When Pb3Yb2SnTe6 (P3m1, trigonal) is calculated with r2SCAN+rVV10, the volume is 32.9 Å³ per atom.
We ran r2SCAN+rVV10 on Hf2Si3Bi2 (P2_1/c, monoclinic) and found that its volume is 21.5 Å³ per atom.
We ran r2SCAN+rVV10 on CaGa4As4 (P-3m1, trigonal) and found that its density is 5.04 g/cm³, its energy above competing phases is 29 meV/atom and its cohesive energy is 3.55 eV/atom.
When Fe6BeGa (I41/amd) is calculated with PBEsol, the largest atomic moment is 2.16 μB, the magnetisation is 1.59 T, the size of the spin polarisation at Fermi level is 3 % and the lead of parallel spins over the best other order is 19 meV per magnetic atom.